| formula | symmetry | system | method | electron affinity [eV] |
|---|---|---|---|---|
| MgCd₃Zn₂S₆ | - | (101̄0) thin film, t_film ≈ 12 Å, surface ∥ parent {11-20}_hex, O replacing the outermost S | TM | 3.90 |
| HgTeSe₂ | #12 | atomically thin sheet, 2 layers thick | HSEsol | 4.04 |
| Li2NbO3 | C2/m | (010) surface, 4.4 Å film | HSE | 1.89 |
| Cd₄HgS₄Se(010) surface | #44 | 6.3 Å thick | GGA-PBEsol | 4.27 |